DFT results

LAK gives rhombohedral Sn3S4Se2 (space group #146) (remark: doubtful) a hole mass (harmonic mean over directions) of 0.701 m_e. r²SCAN+rVV10 gives trigonal RhPCl2 (space group #156) a hole mass (harmonic mean over directions) of 1.325 m_e. TASK predicts that tetragonal NaAcPb2S4 (sodium actinium lead sulfide) (space group #119) has a hole mass (harmonic mean over directions) of 0.385 m_e. SOGGA predicts that triclinic HMnCl3 (space group #2) (remark: not the ground state; doubtful) has a hole mass (harmonic mean over directions) of 1.475 m_e. PBEsol gives CsH2PO4 (space group Fdd2) (remark: doubtful) a hole mass (harmonic mean over directions) of 4.939 m_e. HISS gives a sheet of trigonal Sn2NiF6 (tin nickel fluoride) (space group #147) (1L) a hole mass (harmonic mean over directions) of 4.608 m_e and a largest spin moment on one atom of 1.815 μB. r²SCAN-L predicts that triclinic Y4Zr3O12 (yttrium zirconium oxide) (space group #2) (remark: doubtful) has a hole mass (harmonic mean over directions) of 2.053 m_e. r²SCAN+SOC predicts that Rb2LiRhBr6 (space group P-3m1) (remark: doubtful) has a hole mass (harmonic mean over directions) of 3.990 m_e. TASK predicts that monoclinic SrY2F8 (strontium yttrium fluoride) (space group #12) (remark: doubtful) has a hole mass (harmonic mean over directions) of 4.373 m_e. optB86b-vdW gives tetragonal RbVN2 (rubidium vanadium nitride) (space group #122) a hole mass (harmonic mean over directions) of 0.429 m_e. MS0 gives Fr4HfTe4 (space group I-42m) a hole mass (harmonic mean over directions) of 1.566 m_e. vdW-DF-cx gives Ga4B2N4AsP (space group Cm) (remark: doubtful) a hole mass (harmonic mean over directions) of 0.304 m_e. HSE06 gives trigonal GaGeO3 (space group #162) a hole mass (harmonic mean over directions) of 0.802 m_e. PBEsol+D3(BJ) gives a sheet of InGaS3 (space group Cmc21) (1 layer) a hole mass (harmonic mean over directions) of 0.755 m_e. PBEsol gives Zn3CdSSeTe2 (space group Amm2) a hole mass (harmonic mean over directions) of 0.190 m_e and an energy of mixing from Cd4SSeTe2 and Zn4SSeTe2 in the Amm2 structure of 5.486 meV/atom. LDA gives monoclinic CaTlBr3 (calcium thallium bromide) (space group #11) (remark: doubtful) a hole mass (harmonic mean over directions) of 0.890 m_e.